First-principles data

lonsdaleite (C) (P63/mmc) by r2SCANh → E_form 0.12 eV atom⁻¹; vs observed: C (diamond, Fd-3m): formation enthalpy 1.9 kJ/mol (from graphite)